Calculated properties

| Formula | Space group | Case | Functional | Remark | Result |
|---|---|---|---|---|---|
| Ir(C2H5)(CO)3(a) → Ir(CO)3(a) + C2H5(a) on the iridium (111) surface | - | - | optB88-vdW//rev-vdW-DF2 | the same calculation in rev-vdW-DF2 missed its lab check; a ligand is bound by another atom than usual; the barrier may be far too high, as the path may not begin at the reactant's lowest pose | forward barrier E_a,fwd, referenced to the adsorbed reactant 1.40 eV |
| NiAl | Pm-3m | interstitial fluorine (F_i) | r2SCAN meta-GGA | not checked against measurements | defect formation energy relative to the lowest-energy F site at the Ni-rich limit where a native defect becomes spontaneous 0.92 eV; defect formation energy relative to the lowest-energy F site at the Al-rich limit where a native defect becomes spontaneous 1.94 eV; formation energy above that of the most favorable F site, for chemical potentials at the middle of their allowed range 1.43 eV |